cubic AlCuCoHf [F-43m]
functional: DFT-r2SCAN
D(E_F) with spin-orbit interaction: 0.25 per eV per atom
cohesive energy with SOC: 4.94 eV per atom

Ce2RhIr3Si4 [P-4m2]
functional: DFT-r2SCAN
D(E_F) with spin-orbit interaction: 0.65 per eV per atom

Pd9Pt2Bi [P4/mmm]
functional: DFT-r2SCAN
D(E_F) with spin-orbit interaction: 1.24 per eV per atom

hexagonal SnPtEr [P-62m]
functional: DFT-r2SCAN
D(E_F) with spin-orbit interaction: 0.29 per eV per atom